According to r2SCAN+D4, Cs$_{4}$RbAgO$_{2}$Te [P4/mmm, tetragonal] has a conduction-band effective mass of 0.53 m_0. According to PET-OMAD-S (machine-learned potential), Ba$_{2}$Ca$_{6}$ZnAg$_{3}$ [I4mm, tetragonal] has a shear modulus (VRH average) of 13.39 GPa, an isotropic Young's modulus in the Voigt–Reuss–Hill (VRH) scheme of 33.71 GPa, a highest zone-center phonon frequency of the computed cell of 177.2 1/cm, an alloy formation enthalpy from the P4mm parent compounds BaCa$_{3}$Zn$_{2}$ and BaCa$_{3}$Ag$_{2}$ of -1.043 meV per atom, a Poisson's ratio ν$_{H}$ in the Hill approximation of 0.259 and a longitudinal wave velocity of the polycrystalline aggregate of 3.240 km s⁻¹. At the PBEsol on HSE06 bands + SOC level, ScIn$_{2}$AlN$_{4}$ [Amm2, orthorhombic] (P = 15 GPa) shows an isotropic average of the electron mobility at T = 300 K of 688.5 cm2/V·s and a one-third of the trace of the hole mobility tensor at 300 K of 15.15 cm2/V·s. According to PET-MAD-S 1.6 (machine-learned potential), MoCu$_{2}$ [R$\bar{3}$m, rhombohedral] has a C$_{11}$ of 208.2 GPa, a C$_{12}$ of 212.8 GPa, a C$_{13}$ of 87.48 GPa, a C$_{33}$ of 281.6 GPa and a C$_{44}$ of 37.12 GPa. According to HSE06 hybrid DFT, NaLa$_{2}$InTe$_{4}$ [P2/m, monoclinic] has an average of the 6 shortest interatomic distances from the In site of 3.403 angstrom. According to MS1, Cs2NaCdF6 [Fm-3m] has a cell volume per atom of 18.4 Å3/atom. According to r2SCAN+rVV10, Pd$_{4}$AuCuSn$_{2}$ [Amm2, orthorhombic] has a formation energy from the elements of -0.37 eV/atom. At the HSE06 hybrid DFT level, Ca$_{6}$Pd$_{2}$SbAu$_{3}$ [Immm, orthorhombic] shows a bulk modulus B$_{0}$ of 48 GPa. At the DFT-LDA level, ordered CrSe$_{0.25}$S$_{1.75}$ [Cm, monoclinic] (remark: doubtful: it includes the strain energy of another functional's geometry) shows an alloy formation enthalpy from the P63/mmc parent compounds CrS$_{2}$ and CrSe$_{2}$ of 2.144 meV per atom. At the PET-MAD-S 1.6+D3(BJ) (machine-learned potential) level, ordered Sc$_{0.5}$In$_{0.5}$N [R3m, rhombohedral] (uniaxially strained by +1.5% along [0001]) shows a cell volume per atom of 15.0 Å3/atom. At the DFT-LDA level, MgIn$_{2}$SeS$_{3}$ [P1, triclinic] shows a conduction-band effective mass of 0.18 m_0. At the DFT (PBEsol) level, CdHg$_{2}$SeTe$_{2}$ [P3m1, trigonal] shows a lowest zone-center optical phonon frequency (negative if imaginary) of 20.89 1/cm.